First-principles data

formula, space group, theory, remark, result
HfSnPtS6, P3m1, rVV10, -, elastic constant C13 17.90 GPa; elastic constant C33 36.94 GPa; elastic constant C44 11.81 GPa; Poisson's ratio (Voigt–Reuss–Hill average) 0.249
CsBrCl2, R-3m, HSE06, -, elastic constant C13 3.52 GPa; elastic constant C33 26.98 GPa; elastic constant C44 3.61 GPa; Poisson's ratio (Voigt–Reuss–Hill average) 0.296; longitudinal sound speed in the polycrystalline material 2.145 km s⁻¹; transverse elastic wave velocity in the polycrystal 1.155 km s⁻¹
Cs2CaH2F2, "I4/mmm, #139", optB88-vdW, -, elastic constant C13 11.02 GPa; elastic constant C33 40.78 GPa; elastic constant C44 7.46 GPa; Poisson's ratio (Voigt–Reuss–Hill average) 0.279; longitudinal sound speed in the polycrystalline material 3.542 km s⁻¹; transverse elastic wave velocity in the polycrystal 1.962 km s⁻¹
Cd4MgSeTe4, R3m, PBEsol, -, elastic constant C13 28.76 GPa; elastic constant C33 67.10 GPa; elastic constant C44 11.65 GPa; Poisson's ratio (Voigt–Reuss–Hill average) 0.352; longitudinal sound speed in the polycrystalline material 3.331 km s⁻¹; transverse elastic wave velocity in the polycrystal 1.590 km s⁻¹
Mg2TiSn, "P4/mmm, #123", HSE06, -, elastic constant C13 35.65 GPa; elastic constant C33 139.4 GPa; elastic constant C44 56.38 GPa; Poisson's ratio (Voigt–Reuss–Hill average) 0.215; longitudinal sound speed in the polycrystalline material 5.614 km s⁻¹; transverse elastic wave velocity in the polycrystal 3.382 km s⁻¹
HfTeH2, R3m, HISS, -, elastic constant C13 35.23 GPa; elastic constant C33 216.4 GPa; elastic constant C44 49.89 GPa; Poisson's ratio (Voigt–Reuss–Hill average) 0.224; longitudinal sound speed in the polycrystalline material 4.518 km s⁻¹; transverse elastic wave velocity in the polycrystal 2.695 km s⁻¹
V2AgGa, "P4/mmm, #123", PBEsol, -, elastic constant C13 128.2 GPa; elastic constant C33 248.3 GPa; elastic constant C44 110.2 GPa; direction-averaged Drude plasma frequency 4.709 eV; in-plane Drude plasma frequency 5.201 eV; c-axis Drude plasma frequency 3.525 eV
LaScSbTe, "R3m, #160", PBEsol, -, elastic constant C13 51.58 GPa; elastic constant C33 90.21 GPa; elastic constant C44 52.22 GPa; direction-averaged Drude plasma frequency 3.888 eV; in-plane Drude plasma frequency 3.750 eV; c-axis Drude plasma frequency 4.150 eV
NbNi2, "P6/mmm, #191", HSE06, -, elastic constant C13 130.1 GPa; elastic constant C33 356.7 GPa; elastic constant C44 4.58 GPa; Poisson's ratio (Voigt–Reuss–Hill average) 0.452; longitudinal sound speed in the polycrystalline material 5.111 km s⁻¹; transverse elastic wave velocity in the polycrystal 1.519 km s⁻¹
HfPtAuCu, I-4m2, PBEsol, -, elastic constant C13 171.8 GPa; elastic constant C33 283.4 GPa; elastic constant C44 80.15 GPa; direction-averaged Drude plasma frequency 2.627 eV; in-plane Drude plasma frequency 3.012 eV; c-axis Drude plasma frequency 1.600 eV
AgBS2, "I-42d, #122", PBEsol, -, elastic constant C13 88.64 GPa; elastic constant C33 116.3 GPa; elastic constant C44 14.61 GPa; Poisson's ratio (Voigt–Reuss–Hill average) 0.395; longitudinal sound speed in the polycrystalline material 5.327 km s⁻¹; transverse elastic wave velocity in the polycrystal 2.217 km s⁻¹
TaRuCoAl, P4mm, PBEsol, -, elastic constant C13 147.1 GPa; elastic constant C33 394.6 GPa; elastic constant C44 89.06 GPa; direction-averaged Drude plasma frequency 3.682 eV; in-plane Drude plasma frequency 4.282 eV; mean ρ0 × λ over crystal directions 13.65 10⁻¹⁶ Ω m²
Ga2BP3, "P3m1, #156", LDA, -, elastic constant C13 51.93 GPa; elastic constant C33 251.7 GPa; elastic constant C44 61.97 GPa; Poisson's ratio (Voigt–Reuss–Hill average) 0.235; HV (empirical estimate) 10.33 GPa; longitudinal sound speed in the polycrystalline material 7.009 km s⁻¹
Gd2Ru3Pt, "R-3m, #166", r2SCAN, doubtful, elastic constant C13 101.6 GPa; elastic constant C33 253.4 GPa; elastic constant C44 60.89 GPa; largest local magnetic moment (spin contribution) 7.256 Bohr magnetons; Poisson's ratio (Voigt–Reuss–Hill average) 0.370; longitudinal sound speed in the polycrystalline material 4.229 km s⁻¹
KCu3SSe, "P3m1, #156", HSE06, -, elastic constant C13 9.65 GPa; elastic constant C33 16.56 GPa; elastic constant C44 9.65 GPa; Poisson's ratio (Voigt–Reuss–Hill average) 0.262; longitudinal sound speed in the polycrystalline material 2.682 km s⁻¹; transverse elastic wave velocity in the polycrystal 1.524 km s⁻¹
Fe6SbSi, P4/mmm, PBEsol, -, elastic constant C13 189.8 GPa; elastic constant C33 222.1 GPa; elastic constant C44 135.7 GPa; largest local magnetic moment (spin contribution) 2.688 Bohr magnetons; Poisson's ratio (Voigt–Reuss–Hill average) 0.337; longitudinal sound speed in the polycrystalline material 6.003 km s⁻¹
Zr2Sn3S10, "P-3m1, #164", rVV10, -, elastic constant C13 13.73 GPa; elastic constant C33 36.89 GPa; elastic constant C44 9.47 GPa; Poisson's ratio (Voigt–Reuss–Hill average) 0.254
NaLiSeO4, I-4, LDA, doubtful: it relaxed to a cell whose proportions differ from the given one's by over 8%, elastic constant C13 31.88 GPa; elastic constant C33 32.05 GPa; elastic constant C44 3.88 GPa; Poisson's ratio (Voigt–Reuss–Hill average) 0.429; longitudinal sound speed in the polycrystalline material 3.845 km s⁻¹; transverse elastic wave velocity in the polycrystal 1.352 km s⁻¹
KIBr2, R-3m, AM05, -, elastic constant C13 6.12 GPa; elastic constant C33 14.65 GPa; elastic constant C44 6.09 GPa; Poisson's ratio (Voigt–Reuss–Hill average) 0.377; longitudinal sound speed in the polycrystalline material 2.016 km s⁻¹; transverse elastic wave velocity in the polycrystal 0.895 km s⁻¹
WPtCu, "I4mm, #107", PBEsol, -, elastic constant C13 198.2 GPa; elastic constant C33 322.3 GPa; elastic constant C44 158.3 GPa; direction-averaged Drude plasma frequency 5.280 eV; in-plane Drude plasma frequency 5.779 eV; mean ρ0 × λ over crystal directions 11.00 10⁻¹⁶ Ω m²
CsLaSe2, "P-3m1, #164", PBEsol, -, elastic constant C13 18.18 GPa; elastic constant C33 62.51 GPa; elastic constant C44 13.93 GPa; Poisson's ratio (Voigt–Reuss–Hill average) 0.287; longitudinal sound speed in the polycrystalline material 3.299 km s⁻¹; transverse elastic wave velocity in the polycrystal 1.802 km s⁻¹
Li4BaSb2, "R-3m, #166", PBEsol, -, elastic constant C13 10.11 GPa; elastic constant C33 68.21 GPa; elastic constant C44 18.37 GPa; Poisson's ratio (Voigt–Reuss–Hill average) 0.189; longitudinal sound speed in the polycrystalline material 3.972 km s⁻¹; transverse elastic wave velocity in the polycrystal 2.459 km s⁻¹
Zr2TiAu, "P4/mmm, #123", r2SCAN, -, elastic constant C13 109.4 GPa; elastic constant C33 148.7 GPa; elastic constant C44 72.45 GPa; Poisson's ratio (Voigt–Reuss–Hill average) 0.333; longitudinal sound speed in the polycrystalline material 4.517 km s⁻¹; transverse elastic wave velocity in the polycrystal 2.260 km s⁻¹
LaTlO3, "P6_3/mmc, #194", HSE06, -, elastic constant C13 108.9 GPa; elastic constant C33 153.3 GPa; elastic constant C44 54.11 GPa; Poisson's ratio (Voigt–Reuss–Hill average) 0.344; longitudinal sound speed in the polycrystalline material 4.892 km s⁻¹; transverse elastic wave velocity in the polycrystal 2.383 km s⁻¹